Pb3Zn17S17 (P3m1, #156), wavelength: 555, thickness: 200
functional: PBEsol, for the best-conducting or the mean polarisation
remark: above a zero of ε1 at 0.80 eV that is too damped to count
ħω_p of the lowest plasmon (most conductive polarisation or polarisation average): 16.15 eV

Sr2PtGaGe2 (P-6m2, #187), wavelength: 633, thickness: 10
functional: r2SCAN+rVV10, for the best-conducting or the mean polarisation
remark: above a zero of ε1 at 1.35 eV that is too damped to count
ħω_p of the lowest plasmon (most conductive polarisation or polarisation average): 12.59 eV

CaCu4Al (Cmmm, #65)
functional: r2SCAN, for the best-conducting or the mean polarisation
ħω_p of the lowest plasmon (most conductive polarisation or polarisation average): 12.14 eV

PbSnTe4 (P-3m1, #164)
functional: r2SCAN+rVV10, for the best-conducting or the mean polarisation
remark: above a zero of ε1 at 0.41 eV that is too damped to count
ħω_p of the lowest plasmon (most conductive polarisation or polarisation average): 15.82 eV

D022 TaAl3 (I4/mmm)
functional: r2SCAN, for the best-conducting or the mean polarisation
ħω_p of the lowest plasmon (most conductive polarisation or polarisation average): 18.04 eV

Mg3Pt3SnGe2 (I-4m2, #119)
functional: r2SCAN, for the best-conducting or the mean polarisation
ħω_p of the lowest plasmon (most conductive polarisation or polarisation average): 16.00 eV

LaRu2Si2 (I4/mmm), wavelength: 633, thickness: 10
functional: r2SCAN, for the best-conducting or the mean polarisation
ħω_p of the lowest plasmon (most conductive polarisation or polarisation average): 16.12 eV

MgPtSn (R-3m, #166), wavelength: 633, thickness: 10
functional: r2SCAN, for the best-conducting or the mean polarisation
remark: above a zero of ε1 at 2.91 eV that is too damped to count
ħω_p of the lowest plasmon (most conductive polarisation or polarisation average): 14.67 eV